First-principles data

tin vanadium oxide (SnVO4) (Cmmm), start: HSE06
functional: spin-polarised G0W0 from HSE06
energy of the lowest unoccupied d state relative to the CBM (G0W0 on HSE06): 0.00 eV

rubidium manganese fluoride (Rb2MnF4) (I4/mmm), start: HSE06
functional: spin-polarised G0W0 from HSE06
energy of the lowest unoccupied d state relative to the CBM (G0W0 on HSE06): 2.28 eV